Simulation summary

crystal; space group; case; functional; remark; result
reactant-side complex (gas-phase ligand exchange, IrCl3 + BH3 → IrHCl2 + BH2Cl); -; triplet multiplicity; ωB97X-D3(BJ); -; "B-Cl distance (bond that the reaction forms) 3.07 Å; B-Cl Mayer bond order (bond that the reaction forms) 0.06"
Nb2SnC MAX phase; -; -; r²SCAN+SOC + Boltzmann transport; the same calculation in r2SCAN missed its lab check; "electron mean free path at 295 K, as ρλ over the phonon-limited resistivity (along a) 6.85 nm; electron mean free path at 295 K, as ρλ over the phonon-limited resistivity (along c) 5.82 nm; current-weighted electron mean free path at 295 K (along a) 7.24 nm; current-weighted electron mean free path at 295 K (along c) 6.35 nm"
free-standing (100) slab of nonpolar orthorhombic (Pbcn) HfO2 with 6 cation layers; -; 1 adsorbed HF per face per 30 Å² surface unit cell, indices based on a 4.9 × 5.7 × 5.2 Å unit cell; HSE06 on r²SCAN+rVV10 geometries; "not checked against measurements; sensitive to the arrangement of H"; "magnitude of the difference between its faces' vacuum levels 0.01 eV; change in ionisation energy from the bare film (from the bulk band edge, mean of both faces) 0.28 eV"
gas-phase abstraction Rh(cod)Cp + CH3 → Rh(cyclo[CH2CH2CHCHCH2CHCHCH])Cp + CH4; -; cod: 1,5-cyclooctadiene; ωB97X-D3(BJ); -; "Hirshfeld charge on the Rh in the first product 0.35 e; C-H distance (new bond in the second product) 1.10 Å; C-H Mayer bond order (new bond in the second product) 1.00; Hirshfeld charge on the C in the second product -0.17 e"
O-transfer channel of the gas-phase CrO2Cl2 + CO reaction leading to CrOCl2 + CO2; -; -; transition-state theory with Eckart tunneling on r²SCAN-D4//ωB97X-D3(BJ); "the same calculation in ωB97M-V missed its lab check on rates; spin-contaminated; needs a change of spin, so may be far slower"; "log10 of the rate constant in cm³ molecule⁻¹ s⁻¹ (100 °C, singlet path, high-pressure limit) -21.0; log10 of the rate constant in cm³ molecule⁻¹ s⁻¹ (200 °C, singlet path, high-pressure limit) -19.2; log10 of the rate constant in cm³ molecule⁻¹ s⁻¹ (300 °C, singlet path, high-pressure limit) -18.0; log10 of the rate constant in cm³ molecule⁻¹ s⁻¹ (400 °C, singlet path, high-pressure limit) -17.2"
F_i defect in amorphous In-Zn oxide, cation ratio In:Zn = 2:1; -; fluoride-type F with two In nearest neighbors (2.08, 2.12 Å), defect in the -1 state; r2SCAN; a learned potential made the glass; "highest harmonic wavenumber of the defect's atoms, with the host held 474 cm-1; Bader charge of that F -0.79 e"
tetragonal (P42/nmc) HfO2 with Ni on 9.38% of the cation sites and compensating vacancies on 4.69% of the O sites; -; stress-free, one quasi-random Hf29Ni3O61 cell; r²SCAN+rVV10; the tetragonal cell is distorted, and is tetragonal only on average; "density 10.126 g/cm³; effective polar phonon frequency 294 cm-1"
anatase TiO2 with 2 Ti replaced by Ge in a supercell of 8 formula units; -; single SQS, zero stress, space group C2/m, ideal anatase axes with a ≤ b; PBEsol on r²SCAN+rVV10 geometries; not checked against measurements; "mean Born effective charge of O along a -2.87 e; mean Born effective charge of O along b -2.90 e; mean Born effective charge of O along c -2.62 e"
monoclinic (P21/c) HfO2 with Al on 6.25% of the cation sites, Ti on 3.12% of the cation sites and compensating vacancies on 1.56% of the O sites; -; stress-free, one quasi-random Hf29Al2TiO63 cell; r2SCAN; not checked against measurements; energy relative to the polar Pca21 phase -54.0 meV per formula unit
reaction HfCl(NH2)2(g) + e⁻ → Hf(NH2)2⁻(g) + Cl(g); -; -; PBE0-D3(BJ)//ωB97X-D3(BJ); not checked against measurements; thermochemical threshold energy at 0 K 5.12 eV
the gas-phase dissociative ionization e⁻ + SiH3Et → SiH3⁺ + C2H5 + 2 e⁻; -; -; CCSD(T)//ωB97X-D3(BJ); not checked against measurements; thermochemical threshold energy at 0 K 11.66 eV
gas-phase dissociation AsH(vinyl) → As(vinyl) + H; -; -; PBE0-D3(BJ)//ωB97X-D3(BJ); not checked against measurements; bond dissociation energy at 0 K 2.85 eV
Zr-substituted InGaZnO4 (R3m, 25% of the Zn sublattice, 3.1×10²¹ cm⁻³); -; Ga and Zn ordered into separate layers, periodic impurities in the neutral charge state, lattice vectors from r2SCAN before doping, SOC off; r2SCAN; not checked against measurements; "shift of the conduction band edge on doping (aligned at the host's cores) -0.125 eV; spectral weight kept by the conduction band edge 95 %; share of the conduction band edge on Zr 1.5 %"
Zn(C2H5)(acac)/Ir(111); -; acac: acetylacetonate; detailed balance with unit sticking on r²SCAN+rVV10//rev-vdW-DF2; the same calculation in rev-vdW-DF2 missed its lab check on binding energies; "log10 of the desorption rate constant in s⁻¹ (200 °C) -14.2; log10 of the desorption rate constant in s⁻¹ (300 °C) -8.2; log10 of the desorption rate constant in s⁻¹ (400 °C) -3.9"
hydroxylated (0001) surface of α-Al2O3 with a bridging OH density of 15.3 nm⁻²; -; "surface O atom (bonded to 2 Al, and to Hf of the adsorbate; accepting an H bond from O; level with the adsorbate-free surface's top heavy atom) beside the adsorbed product of the step O-H* + HfI4 → O-HfI3* + HI, adsorbate coverage of 0.73 per nm²"; r²SCAN on r²SCAN+rVV10 geometries; the product may have lower forms; "Bader charge of O (ground state) -1.43 e; Bader charge of O (with the core hole, counting its charge) -0.85 e"
WN; Pm-3m; Mn migration by the interstitial mechanism; r2SCAN; -; "Bader charge of Mn (at the transition state) 1.02 e; magnetic moment of Mn (at the transition state) 1.72 μB; relaxation volume (at the transition state) 10.0 Å³; shortest Mn-N distance (at the transition state) 1.99 Å"